Calculated properties

1. RhCl3 adsorbed on (110)-oriented, Al/Rh-terminated RhAl after prior adsorption of 4.9 C2H5 per nm², cell cross-section 1.01 nm^2: rev-vdW-DF2 net Bader charge on the adsorbate -1.55 e, work function change on adsorption 0.92 eV, highest harmonic wavenumber of the adsorbate 348 cm-1